TiNbV (space group P4/nmm) | r2SCAN | cell volume per atom 16.2 Å^3/atom
ordered ScSbSe1.5Te1.5 (space group Cm, No. 8), 2D sheet, 1L | r2SCAN+D3(BJ) | ΔHf -0.80 eV atom⁻¹
FeAsTe (space group P21/c, No. 14), (0 1 0) facet, 12.1 Å slab | HSE06 | EA 4.37 eV
Hf3Ca2O8 (space group C2/m, No. 12) | N12 | electron band mass 1.03 m_e
SnIrLu (space group P-62m, No. 189), (10-10) facet, 19.3 Å slab | optB88-vdW (remark: doubtful: it includes the strain energy of another functional's geometry) | E_surf 1.45 J m⁻²
AlRu4Hf3 (space group R-3m, No. 166), W atom occupying a Hf lattice site (14-fold site), 1-in-12 replacement | HSE06 | mean density of states in a window of roughly ±0.4 eV centred on EF 0.220 states/eV per atom
MnMgC2O6 (space group R-3, No. 148) | PBEsol | maximum atom-resolved spin moment 4.345 μ_B
Bi3Mg4Rb (space group P4/mmm, No. 123), K atom occupying a Rb lattice site, 1-in-4 replacement | SG4 | computed widest gap in the density of states around EF 0.243 eV | computed highest occupied to lowest unoccupied eigenvalue gap 0.243 eV
LiZrMn2Se6 (space group P-3m1), neutral Zr-on-Se antisite (next to 3 Li and 3 Mn), 30-atom cell | r2SCAN+rVV10 | average outward displacement of the defect's nearest neighbors 0.330 Å | maximum host-atom displacement Δr_max 0.378 Å
YbRh6P4 (space group P3) | BEEF-vdW | mean density of states in a window of roughly ±0.4 eV centred on EF 0.443 states/eV per atom
ordered Y2ZnSn0.5Si0.5N4 (space group Cm, No. 8) | PET-OMat-S+D3(BJ) (machine-learned potential) | max. Γ phonon freq. (computed cell) 727.7 cm^-1
beta-molybdenum digermanide, Al atom occupying a Ge lattice site, 1-in-18 replacement | r2SCAN | unit-cell edge length a 3.313 Å | length of lattice vector c 8.214 Å | ⟨d⟩ from the doped site to its 10 NNs 2.721 Å | ΔV_atom/V_atom -0.109 %